## GaAuZr(110) surface (Pnma), 5.2 Å film
HSEsol+SOC results
work function: 4.43 eV

## Al3Cu3Ag (R3m), point defect Sn(Al) (next to 3 Ag and 9 Al), 16.7% Sn
r²SCAN+SOC results
density of states within about 0.4 eV of the Fermi level: 0.303 states/eV per atom